1. GeO12Ta4 [I-4]: r²SCAN crystal density 7.44 g/cm^3, E_compound − E_competing phases 3 meV per atom, cohesive energy (E_coh) 6.97 eV/atom
2. Cu16O32TiY7 [P1]: r²SCAN+U G 72 GPa, Young's modulus E 190 GPa
3. K2S3SeZnZr [Cm]: r²SCAN average volume per atom 24.2 Å³ per atom
4. Mg6S5Se [C2/m]: r²SCAN compression modulus 77 GPa
5. AgCa7O16Zn8 [Pmn2_1]: r²SCANh (remark: the magnetic order is undecided) magnetic moment per atom 0.03 μ_B/atom
6. Ag2S3 [C2/c]: r²SCAN+rVV10 formation energy per atom 0.01 eV/atom
7. AgAs3BaKMg2 [P6_3mc]: PBEsol G 19 GPa, Young's modulus E 49 GPa
8. Al2CoNi [Fm-3m]: r²SCAN, from the Fermi surface average unscreened plasma frequency 6.22 eV
9. Rb5CoSe4 [Cmc21]: HSE06 calculated direct gap E_g^dir 1.90 eV, calculated band-gap energy (incl. SOC) 1.83 eV
10. N4NbSi2 [P-6m2]: r²SCAN magnetic moment per atom 0.00 μ_B/atom
11. CeNi3 [Pmma]: r²SCAN+rVV10 magnetic moment per atom 0.00 μ_B/atom
12. Pa3GeSe2 [Immm], (001) surface: r²SCAN+D4 work function φ 2.96 eV
13. Au4Ba3Mg [Cmcm]: r²SCAN surface energy for the energetically favored orientation and termination 0.36 J m⁻², work function of the most stable termination of the lowest-energy surface 2.14 eV
14. NiCoCrNbO6 [Pna21]: HSE06 calculated energy gap 3.22 eV
15. Co7GaLu4 [R-3m]: r²SCAN average volume per atom 15.1 Å³ per atom
16. S2SeSnZr [Pnma]: r²SCAN+rVV10 crystal density 4.68 g/cm^3, E_compound − E_competing phases 20 meV per atom, cohesive energy (E_coh) 4.89 eV/atom
17. Ga4Hf2N10NaSc3 [R3m]: r²SCAN magnetic moment per atom 0.00 μ_B/atom
18. As2CHf2 [P-3m1]: r²SCAN average volume per atom 19.0 Å³ per atom
19. Cs3Co2NbN4 [P-1]: r²SCAN largest local moment 1.51 μ_B, magnetization 0.00 T, magnetic energy difference ΔE = E_other − E_FM (lowest-energy other order) -60.4 meV per magnetic atom
20. GeO7V2 [Pa-3]: r²SCAN+U formation energy per atom -2.16 eV/atom
21. O5PTa [Pna2_1]: r²SCAN formation energy per atom -2.81 eV/atom
22. BaBiK12S25Y13 [P1]: r²SCAN average volume per atom 26.3 Å³ per atom
23. CsSb6V6 [C2/m]: r²SCAN+rVV10 average volume per atom 23.6 Å³ per atom
24. B9C2N9 [Pm]: r²SCAN average volume per atom 9.3 Å³ per atom
25. C4MoW3 [P-6m2]: r²SCAN crystal density 13.88 g/cm^3, E_compound − E_competing phases 1 meV per atom, cohesive energy (E_coh) 7.67 eV/atom, Fermi-level density of states 0.16 per eV per atom
26. Ge3O8SiSr12 (100) [P4_2/nmc]: r²SCAN surface energy per unit area 0.96 J m⁻²
27. BCsO2 [P4_12_12]: HSE06 calculated direct gap E_g^dir 5.33 eV
28. ThRh2Ge2 [I4/mmm], (103) surface: r²SCAN surface energy per unit area 1.11 J m⁻²
29. CuIr2KO6 [P-31m]: r²SCAN G 19 GPa, Young's modulus E 50 GPa
30. BaSrCdMoO6 [P21]: r²SCAN+rVV10 interband spacing to the next-higher band at the electron band edge 0.29 eV, minimum VB1–VB2 splitting over states near the VBM 0.00 eV, minimum eigenvalue of the hole effective-mass tensor 1.44 m0, highest hole effective mass in any crystal direction 1.98 m0, magnitude of the exchange splitting of the valence band edge 0.00 eV, VB1–VB2 splitting at the VBM 0.01 eV
31. Ba3N28Si16Y2Zr2 [Cm]: r²SCAN average volume per atom 11.9 Å³ per atom
32. GeNi2 [P-62m]: r²SCAN G 59 GPa, Young's modulus E 160 GPa